Computed values

r2SCAN ΔSCF on r2SCAN+rVV10 geometries predicts that a surface F atom (bonded to 2 Hf; 3.0 Å below the adsorbate-free surface's top heavy atom) beside intact adsorbed ZrCp(NMe2)3 on fluorinated (-111) face of monoclinic-phase HfO₂ carrying 18.3 fluorine atoms per square nanometer (coverage 0.76 per nm²) (remark: its lab check passed, but had no case like this; the surface is metastable, as it has a lower form; partly dissociated, with a bond stretched by over 18%; a bond of the surface opens) has a F 1s binding energy (referenced to the vacuum level of the adsorbate-free surface, calibrated to one measured line) of 693.33 eV.
r2SCAN ΔSCF on r2SCAN+rVV10 geometries predicts that an F atom (bonded to C; one of 2 alike) of intact adsorbed CF2 on bare, unpassivated (10-10) AlN (coverage 1.08 per nm²) (remark: its lab check passed, but had no case like this; at best metastable, as a reacted form is lower) has a F 1s binding energy (referenced to the vacuum level of the adsorbate-free surface, calibrated to one measured line) of 690.68 eV.